Simulation summary

crystal & symmetry & case & theory & remark & WF [eV] \\
\hline
PtIn2 intermetallic & Fm-3m & (111) slab, 11.0 Å slab & PBEsol & - & 4.07 \\
MoP & P-6m2 & (11-20) surface, 8.0 Å film & PBE & - & 4.66 \\
Cu2Sb-type AlGeMn(100) surface & P4/nmm & 7.7 Å slab & PBEsol & - & 4.64 \\
CoAl7 & C2/m & (010) surface, 7.1 Å film & PW91 & - & 3.89 \\
niobium tungsten oxide NbWO4 & - & (100)-oriented film, ~10 Å slab cut parallel to {110} of the tetragonal parent structure, with S occupying the outermost O sites & r2SCAN & - & 4.99 \\
Cu3Sn & P63/mmc & (0001) surface, 4.3 Å film & PBEsol & - & 4.45 \\
magnesium zirconium nitride MgZrN2 & R-3m & (10-10) slab, 4.7 Å slab & HSE06@PBE & doubtful: the step to a band edge, which was taken from another method's bands, may not hold here & 3.65 \\
C2NbSi(11-20) surface & P63mc & 8.0 Å slab & PBEsol & - & 3.86 \\
molybdenum chromium silicide MoCrSi2 & P21 & (001) slab, 9.4 Å slab & LDA & - & 4.11 \\
TiSi & - & (001) film, about 10 Å thick, with V for the outermost Si & PBEsol & - & 3.67 \\
AuIn2 intermetallic & P4/nmm & (100) slab, 5.3 Å slab & PBEsol & - & 4.09 \\
HfTiSe4 & - & sheet & LDA & doubtful & 5.55 \\